Simulation summary

With vdW-DF2, we obtain for the Sr_{Ba} defect in BaO6PbSn2 [Pmm2, no. 25] (site fraction 1/4) (remark: doubtful: it includes the strain energy of another functional's geometry) an energy of substitution of -0.02 eV. With PET-OMat-S (machine-learned potential), we obtain for BMg3N3 (110) [P4/mmm, no. 123] (t_film = 6.5 Å) a surface energy γ of 0.68 J m-2. With r²SCAN+D3(BJ), we obtain for Y3PSbAs [C2/m] an average DOS within approximately ±0.4 eV of the Fermi level of 0.117 states/eV per atom. With optB86b-vdW, we obtain for the V_{S}^{0} defect (next to 1 Hf and 2 Re) in HfRe3S4Te4 [R3m, no. 160] (24-atom supercell, elemental reference states) (remark: doubtful: it includes the strain energy of another functional's geometry) a formation enthalpy of 3.76 eV. With EAM (force field), we obtain for Cu3Ta4 [P6/mmm, no. 191] a polycrystalline shear modulus in the Voigt-Reuss-Hill approximation of 25.73 GPa, a VRH-averaged elastic modulus E of 72.18 GPa, a single-crystal elastic constant C11 of 209.8 GPa, a single-crystal elastic constant C12 of 106.8 GPa, a single-crystal elastic constant C13 of 61.37 GPa and a single-crystal elastic constant C33 of 230.8 GPa. Calculations on a nanosheet of ordered GeS0.25Se0.5Te0.25 [Pm, no. 6] (3 ML) with HSE06 (remark: doubtful) yield an ionization potential (IP) of 4.72 eV. Calculations on a (100) thin film of AgBS2 (≈13-Å-thick layer, indices in the ordered crystal's lattice basis) with HISS yield a computed E_gap of 2.77 eV. Calculations on In3MoZr4 [P4/mmm, no. 123] with OFR2 yield an average DOS within approximately ±0.4 eV of the Fermi level of 0.651 states/eV per atom. With PET-OMat-S (machine-learned potential), we obtain for Co3Cu3Ni [Imm2, no. 44] an enthalpy of formation of 0.05 eV per atom. With PET-OMAD-S (machine-learned potential), we obtain for the V_{Au}^{0} defect (next to 8 Au and 2 Cu) in Au11CuSr [P-1, no. 2] (26-atom supercell, elemental reference states) a formation enthalpy of 0.84 eV. Calculations on the Al_{Pb} defect in GeI4Pb [C2/m, no. 12] (16.7% Al doping) with LDA yield a cell spin magnetic moment of 1 μ_B and a largest local spin magnetic moment μ_spin of 0.506 μ_B. With r²SCAN, we obtain for AgLa2OP2 [C2/m, no. 12] a conduction-band effective mass of 0.35 m_0. With BEEF-vdW, we obtain for the Ar_{i}^{0} defect in CS4Sc8 [R-3m, no. 166] (26-atom supercell, elemental reference states) (remark: doubtful: it includes the strain energy of another functional's geometry) a formation enthalpy of 4.29 eV. With r²SCAN, we obtain for Ge2O6SnZn [R3, no. 146] an a-axis length of 5.236 angstrom and a lattice parameter c of 13.27 angstrom. Calculations on the V_{Ge}^{0} defect (site 5 of 10) in CGe10Si5 [P1, no. 1] (calculated in a cell of 32 atoms) with LDA yield an average DOS within approximately ±0.4 eV of the Fermi level of 0.161 states/eV per atom. Calculations on CHf2N3Ta2 (11-20) [P-3m1, no. 164] (t_film = 6.1 Å) with GGA-PBEsol yield an E_vac − EF of 4.17 eV.